Calculated properties

According to hybrid DFT (HSE06), a (112̄0) slab of rhombohedral K₄ZnSb₂ in #166 (14.8 Å thin film) has a surface energy of 0.26 J/m^2.
At the DFT (r2SCAN) level, silicon at the tin position (site 2 of 2) in tetragonal BeCdSn₂As₄ in #82 (substituted fraction x = 1/8) shows a unit-cell edge length a of 5.824 Å, a cell length c of 11.61 Å, an average distance from the impurity site to the 4 nearest atoms of 2.388 Å and a relative change in volume per atom of -2.074 %.
According to hybrid DFT (HSE06), titanium at the gallium position (site 2 of 2) in triclinic ordered AgCd₀.₅Zn₁.₅GaS₄ in #1 (substituted fraction x = 1/4) has a unit-cell edge length a of 6.465 Å, a b lattice parameter of 6.768 Å, a cell length c of 7.932 Å, an average distance from the impurity site to the 4 nearest atoms of 2.354 Å and a relative change in volume per atom of 0.731 %.
At the DFT (PBEsol) level, cubic Cr₂CoGe in #216 (remark: doubtful) shows a formation energy from the elements of -0.03 eV per atom.
At the rev-vdW-DF2 level, strontium at the potassium position in trigonal CsK₂ScP₂O₈ in #164 (substituted fraction x = 1/4) (remark: doubtful) shows a total spin moment per cell of 0.997 Bohr magnetons.
At the vdW-DF-C09 level, tetragonal AgCu in #123 shows a computed E_gap of 0.00 eV.
At the WC level, a (11-20) film of Co3Cu (about 7 Å thick ({110} on the underlying cubic axes)) shows a density of states within about 0.2 eV of the Fermi energy of 1.024 states/eV per atom, a spin polarisation in the vicinity of the Fermi level of -67.86 % and a largest atomic spin magnetic moment of 1.845 Bohr magnetons.
According to PBEsol+DMFT, iron at the vanadium position in CsCl-type VRu (substituted fraction x = 1/16) has a max. long-lived d moment (PM state) of 2.404 Bohr magnetons and a highest instantaneous on-site magnetic moment of the d electrons of 2.678 Bohr magnetons.
At the optB86b-vdW+SOC level, a (1 1 0) slab of wolframite-type ferrous molybdate (3.6 Å thin film) shows a workfunction of 5.77 eV.
According to PBEsol+DMFT, a neutral vacancy on the cobalt sublattice (site 2 of 3) in hexagonal CrCo₇ in #187 (24-atom supercell) has a max. long-lived d moment (PM state) of 0.693 Bohr magnetons and a highest instantaneous on-site magnetic moment of the d electrons of 2.178 Bohr magnetons.
At the r2SCAN+rVV10 level, a neutral vacancy on the molybdenum sublattice (site 2 of 2) in orthorhombic WTiMo₂Se₈ in #25 (24-atom supercell) shows a density of states within about 0.4 eV of the Fermi energy of 0.439 states/eV per atom.
At the DFT (PBEsol) level, tetragonal Ti₃FeRh₂ in #123 shows an elastic stiffness c33 of 274.9 GPa, an elastic stiffness c44 of 63.24 GPa, a Poisson's ratio from the Hill-averaged bulk and shear moduli of 0.355, a speed of sound (longitudinal, polycrystalline) of 6.048 km s⁻¹, a transverse sound velocity vt of the polycrystalline aggregate of 2.868 km s⁻¹ and a θD^el of 400.8 K.